DFT results

| Compound | Space group | Case | Theory | Energy relative to the unstrained cell [meV/atom] | Mean in-plane stress, positive in tension [GPa] |
|---|---|---|---|---|---|
| ordered Cd0.8Hg0.2O | No. 12 | +3.6% biaxial strain in the (001) plane, other dimensions held | DFT (r2SCAN) | 29.47 | 9.142 |